DFT results

At the DFT-r2SCAN level, the rubidium rhodium oxide Rb2RhO4 (C2/m) shows a mean Rh spin moment together with the spin it induces in its surroundings of 1 μ_B.
According to DFT-r2SCAN, K3Zn2PdF9 (P-3m1) has a mean Pd spin moment together with the spin it induces in its surroundings of 2 μ_B.
According to r2SCAN+U+rVV10, the iron iridium chloride FeIrCl6 (P-31c) has a mean Fe spin moment together with the spin it induces in its surroundings of 5 μ_B.
At the r2SCAN+U+rVV10 level, CdI2-type manganese iodide shows a mean Mn spin moment together with the spin it induces in its surroundings of 5 μ_B.
According to r2SCAN+U, the yttrium nickel titanium oxide Y2NiTiO6 (R3) has a mean Ni spin moment together with the spin it induces in its surroundings of 2 μ_B.
At the r2SCAN+rVV10 level, MnIn2SeS3 (P1) shows a mean Mn spin moment together with the spin it induces in its surroundings of 5 μ_B.
According to r2SCAN+U, the calcium nickel fluoride CaNiF4 (I4/mcm) has a mean Ni spin moment together with the spin it induces in its surroundings of 2 μ_B.
According to r2SCAN+rVV10, C26H20MnN10O4S2 (P-1) has a mean Mn spin moment together with the spin it induces in its surroundings of 5 μ_B.